| Compound | Symmetry | Case | Functional | Remark | Total spin moment per cell [Bohr magnetons] | Maximum atom-resolved spin moment [Bohr magnetons] |
|---|---|---|---|---|---|---|
| gold(I) sulfide | Pn-3m, No. 224 | neutral antisite Au on the S sublattice, 24-atom cell | PBE | doubtful: the k-mesh, or the interpolation on it, may be too coarse | 1 | 0.106 |